| formula | space group | system | functional | remark | ¹³⁹La Fermi contact hyperfine coupling [MHz] | ¹³⁹La dipolar hyperfine term A_dip (A∥ = A_iso + 2A_dip) [MHz] |
|---|---|---|---|---|---|---|
| hexagonal La2O3 | P-3m1 | vacancy–Hf complex (V_La–Hf_La), charge -1, spin 1/2, about C1 symmetry, nucleus: La with 7 O at 2.38 to 2.79 Å, 2.57 Å from the atom with the most spin | DD-PBE0 on HSE06 geometries | this charge is never the stable one; not fully relaxed; the isotropic part lacks core polarization | -11.3 | 1.34 |